First-principles data

According to DFT-HSE06, CuBr in P63/mmc has a calculated smallest direct gap of 2.07 eV and a calculated E_gap with SO coupling of 2.04 eV. Experiment gives CuBr (F-43m) a band gap of 3.08 eV and a band gap of 3.08 eV.
According to DFT-r2SCAN, Cu2Au4Zn3 in C2/m has a volume per atom of 15 Å³ per atom.
According to r²SCAN+U, Pu7PBr12 in R-3 has a zz component of the P electric-field-gradient tensor in its principal axis system of -0.09 ×10²¹ V/m² and a ηQ(P) of 0.50.
According to r²SCAN+rVV10, Nd2PrRb3Te6 in C2/m has an n-type DOS effective mass of 1.3 m_0, an effective density of states for electrons at T = 300 K of 3.7e+19 cm^-3, an energy separation to the next conduction band of 0.21 eV, a mh of 0.55 m_0, a valence band DOS mass of 1.1 m_0 and a Nv at 300 K of 2.8e+19 cm^-3.
According to DFT-r2SCAN, MnLiH3 in Pmmn has an interband part of Im ε(ω) at a photon energy of 3 eV of 5.2 and an interband part of Im ε(ω) at a photon energy of 5 eV of 4.4.
According to r²SCAN+U, ordered Zr0.5Ti0.5F3 in R-3m has an average spin moment per Ti atom including induced moments of 2 μB.
At the DFT-r2SCAN level, Pt7Sc4Si2 in Pbam shows a volume per atom of 16 Å³ per atom.
At the r²SCAN+U level, Mn2YSrO6 in Pmn21 shows a shortest Mn–O distance of 1.93 Å, a shortest Y–O distance of 2.30 Å and a shortest Sr–O distance of 2.44 Å.
At the DFT-r2SCAN level, CaBaSi in P4/nmm shows an in-plane (ab) electron effective mass of 0.12 m_0 and an electron effective mass along the c axis of 1.4 m_0.
According to DFT-r2SCAN, AlLiKRbF6 in R-3m has a volume per atom of 13 Å³ per atom.
According to r²SCAN+rVV10, Ca2LiNaCl6 in R3 has a basal-plane hole effective mass of 7.2 m_0 and a m*h,∥c of 2.8 m_0.
According to r²SCAN+rVV10, K2CaCl4 in Pbam has an n-type DOS effective mass of 0.53 m_0, an effective density of states for electrons at T = 300 K of 9.7e+18 cm^-3, an energy separation to the next conduction band of 0.42 eV, a mh of 3.2 m_0, a valence band DOS mass of 3.0 m_0 and a Nv at 300 K of 1.3e+20 cm^-3.
According to r²SCAN+rVV10, ReTlLiBr6 in P-31c has a shortest Re–Br distance of 2.52 Å, a shortest Li–Br distance of 2.69 Å and a shortest Tl–Br distance of 3.22 Å.
According to r²SCAN+rVV10, Rb2LiGdBr6 in Fm-3m has an electron occupation of the 4p subshell per rubidium atom of 6.0, a centroid of the occupied Rb 4p PDOS (E_VBM = 0) of -9.46 eV, an electron occupation of the 5d subshell per gadolinium atom of 1.8, an electron occupation of the 4f subshell per gadolinium atom of 7.1, a centroid of the occupied Gd 4f PDOS (E_VBM = 0) of -3.63 eV and an electron occupation of the 4p subshell per bromine atom of 5.6.
At the r²SCAN+U level, NpCdKCl6 in P-31c shows a net magnetization of 0.16 T.
At the DFT-r2SCAN level, Zn2Ni in Cmcm shows a Fermi-level density of states of 0.33 per eV per atom.
According to DFT-r2SCAN, In3Ag2La2 in C2/m has a spectral width of the indefinite-permittivity range of 0.00 eV and a mean interband ε″ (800–2500 nm) of 39.
At the DFT-r2SCAN level, Cu2Nb in P6/mmm shows a volume per atom of 14 Å³ per atom.
According to DFT-r2SCAN, Ti6Ge5 in Ibam has a 450 nm reflectance of 47 %, a 550 nm reflectance of 50 %, a 633 nm reflectance of 52 % and a 650 nm reflectance of 52 %.
According to r²SCAN+U, PuCdKBr6 in P-31c has a volume per atom of 37 Å³ per atom.
At the DFT-r2SCAN level, Sc2Co3Ir in R-3m shows an interband part of Im ε(ω) at a photon energy of 0.5 eV of 52, an interband part of Im ε(ω) at a photon energy of 0.75 eV of 54, an interband part of Im ε(ω) at a photon energy of 1 eV of 53, an interband part of Im ε(ω) at a photon energy of 1.25 eV of 40, an interband part of Im ε(ω) at a photon energy of 1.5 eV of 34 and an interband part of Im ε(ω) at a photon energy of 2 eV of 24.
At the DFT-r2SCAN level, Sc6C2SeS3 in C2/m shows an electron occupation of the 3d subshell per scandium atom of 1.8, an electron occupation of the 2p subshell per carbon atom of 3.5, an occupied C 2p band center relative to the Fermi level of -2.48 eV, an electron occupation of the 4p subshell per selenium atom of 4.7, an occupied Se 4p band center relative to the Fermi level of -4.93 eV and an electron occupation of the 3p subshell per sulfur atom of 4.8.
At the DFT-r2SCAN level, TaHfCa2As4 in P2/m shows an electron occupation of the 5d subshell per hafnium atom of 2.9, an electron occupation of the 5d subshell per tantalum atom of 3.8, an occupied Ta 5d band center relative to the Fermi level of -3.23 eV, an electron occupation of the 4s subshell per arsenic atom of 1.6, an occupied As 4s band center relative to the Fermi level of -11.21 eV and an electron occupation of the 4p subshell per arsenic atom of 4.2.
At the DFT-r2SCAN level, Y6CTe3S2 in C2/m shows a free-carrier plasma frequency of 3.22 eV, a Fermi-surface rms average of vF of 4.90 ×10⁵ m/s, a bulk resistivity × electron mean free path of 24.0 ×10⁻¹⁶ Ω m², a ħω_p,min of 2.09 eV, a maximum Drude plasma frequency of 3.66 eV and a ρλ product along the best axis of 18.9 ×10⁻¹⁶ Ω m².
At the DFT-r2SCAN level, SnCu3Sr2Ge4 in P-4m2 shows a calculated electronic band gap of 0.0 eV.
At the DFT-r2SCAN level, CuPd8Ca3 in R3m shows a Fermi-level density of states of 0.54 per eV per atom.
According to DFT-r2SCAN, Ta4CeO12 in I4/mmm has a formation energy from the elements of -3.2 eV atom⁻¹.
At the DFT-r2SCAN level, Ni9Fe2Ti in P4/mmm (remark: metallic, and in good metals electrons carry most of the heat) shows a K/G of 2.02, a longitudinal sound velocity of 6.39 km s⁻¹, a transverse speed of sound of 3.49 km s⁻¹, an average elastic wave velocity vm of 3.89 km s⁻¹, a θD of 520 K and a theoretical minimum κL of 1.5 W m-1 K-1.
At the DFT-r2SCAN level, GaCa4P in P4/mmm shows a shortest Ca–Ga distance of 3.07 Å and a shortest Ca–P distance of 3.08 Å.
According to DFT-r2SCAN, the 119Sn Mössbauer parameters of SnCo5Mg2B2 in P4/mbm has a tin isomer shift referenced to SnO2 or CaSnO3 of 1.38 mm/s, a ΔEQ(Sn) of -0.96 mm/s and a zz component of the Sn electric-field-gradient tensor in its principal axis system of 11.6 ×10²¹ V/m².
At the r²SCAN+U level, SrGe2VO7 in C2 shows a Curie temp. of 9.9 K, a mean-field estimate of the ordering temperature of 14 K, a θCW of 14 K, a magnon band width of 13 meV, a spin wave stiffness D of 31 meV Å² and an exchange stiffness parameter of 0.09 pJ/m.
At the DFT-r2SCAN level, Ni2EuSiP in I4mm shows a Fermi-level density of states of 0.71 per eV per atom.